Computed values

We ran DFT-r2SCAN on copper zirconate [P21, no. 4] and found that its theoretical least direct gap is 0.94 eV.
We ran DFT-HSE06 on the barium zirconium sulfide Ba2Zr3S8 [C2/m, no. 12] and found that its theoretical least direct gap is 2.52 eV.
When the hafnium iron gallium silicide Hf3Fe3Ga2Si [P-62m, no. 189] is calculated with DFT-r2SCAN, the theoretical band gap is 0.00 eV.
We ran DFT-r2SCAN on Li3Mn2Ga2Te7 [C2] and found that its largest atomic moment is 4.27 μB, its magnetisation is 0.25 T, its size of the spin polarisation at Fermi level is 100 % and its lead of parallel spins over the best other order is 30 meV per magnetic atom.
When PbMn2F6 [Pmn21] is calculated with r2SCAN+U, the volume is 15.6 Å³/atom.
Experimentally, TiF4 (Pnma) has a density of 2.798 g/cm³ (293.7 K). We ran r2SCAN+U+rVV10 on TiF4 [P63/m] and found that its density is 2.83 g/cm³.
When the Zr-Nb-Mn compound Zr2Nb4Mn7 [R-3m, no. 166] is calculated with DFT-PBEsol, the density is 8.49 g/cm³, the energy above competing phases is 22 meV/atom and the states at Fermi level is 1.27 per eV per atom.
We ran DFT-r2SCAN on the barium tin nitride Ba3Sn3N4 [P1, no. 1] and found that its volume is 25.5 Å³/atom.
When the manganese gallium germanide Mn6Ga2Ge [C2/m, no. 12] is calculated with DFT-r2SCAN, the shear modulus is 49 GPa and the Young's modulus is 123 GPa.
We ran optB88-vdW on the Ti-Mn-Fe-Ga compound TiMnFeGa [F-43m, no. 216] and found that its largest atomic moment is 1.64 μB, its magnetisation is 0.45 T, its size of the spin polarisation at Fermi level is 94 % and its lead of parallel spins over the best other order is 35 meV per magnetic atom.
When the chromium sulfide Cr5S8 [C2/m, no. 12] is calculated with r2SCAN+rVV10, the formation energy is -0.99 eV/atom.
When Ti2GeO5 [P21/c, no. 14] is calculated with r2SCAN+U, the formation energy is -2.80 eV/atom.
We ran r2SCAN+rVV10 on AgBi2SbO6 [P21/m] and found that its density is 8.51 g/cm³, its energy above competing phases is 33 meV/atom and its cohesive energy is 4.10 eV/atom.
When K3NaGe2Si2 [Pnma, no. 62] is calculated with DFT-r2SCAN, the net magnetic moment is 0.00 μB/atom.
We ran r2SCAN+U+rVV10 on CaMnGeO4 [Pnma] and found that its shear modulus is 46 GPa and its Young's modulus is 121 GPa.
We ran DFT-r2SCAN on the Mn-Ir-Pt compound Mn7Ir4Pt [P-4m2, no. 115] (remark: the magnetic order is undecided) and found that its net magnetic moment is 0.00 μB/atom.
We ran DFT-r2SCAN on the Co-Rh-Pt compound Co3Rh4Pt [P4/mmm, no. 123] and found that its formation energy is -0.01 eV/atom.
When the barium chromium ruthenium hydride BaCrRuH7 [P42/mmc, no. 131] is calculated with DFT-r2SCAN, the bulk modulus is 50 GPa.
When the calcium yttrium telluride Ca3YTe4 [C2/m, no. 12] is calculated with DFT-r2SCAN, the volume is 31.3 Å³/atom.
When BaReO3 [Pm-3m] is calculated with DFT-HSE06, the largest atomic moment is 1.32 μB and the magnetisation is 0.00 T.
We ran DFT-r2SCAN on the (021) surface of zirconium iron silicide ZrFe4Si2 [Pnnm, no. 58] and found that its surface energy is 2.34 J/m2.
We ran DFT-HSE06 on the chromium tungsten nitride CrWN2 [Cmcm, no. 63] and found that its theoretical least direct gap is 0.34 eV.
When Li4Pb3Ni3Nb2O16 [Cm] is calculated with r2SCAN+U, the density is 6.46 g/cm³ and the energy above competing phases is 58 meV/atom.
We ran r2SCAN+rVV10 on thorium monoantimonide [Fm-3m, no. 225] and found that its net magnetic moment is 0.00 μB/atom.
We ran DFT-r2SCAN on the (111) surface of V2Fe4ZnSi [P4/mmm] and found that its surface energy is 2.51 J/m2.
When CoNi3 [P63/mmc] is calculated with DFT-r2SCAN, the density is 9.21 g/cm³, the energy above competing phases is 37 meV/atom, the cohesive energy is 4.65 eV/atom and the states at Fermi level is 1.29 per eV per atom.
We ran DFT-r2SCAN on the zirconium tin germanide ZrSnGe [P4/nmm, no. 129] and found that its volume is 21.4 Å³/atom.
We ran r2SCAN+U on the copper cadmium oxide CuCd3O4 [P-4m2, no. 115] and found that its volume is 14.2 Å³/atom.
We ran DFT-r2SCAN on the platinum gold zirconium oxide PtAu2ZrO5 [P-1, no. 2] and found that its volume is 12.7 Å³/atom.
When the (10-10) surface of wurtzite aluminum nitride [P63mc, no. 186] is calculated with DFT-r2SCAN, the surface energy is 2.42 J/m2.
When the cadmium cobalt sulfide CdCo2S3 [Cc, no. 9] is calculated with DFT-r2SCAN, the bulk modulus is 68 GPa.
We ran r2SCAN+rVV10 on the nickel copper phosphide NiCu4P2 [Pbcm, no. 57] and found that its density is 7.51 g/cm³, its energy above competing phases is 58 meV/atom, its cohesive energy is 4.21 eV/atom and its states at Fermi level is 0.28 per eV per atom.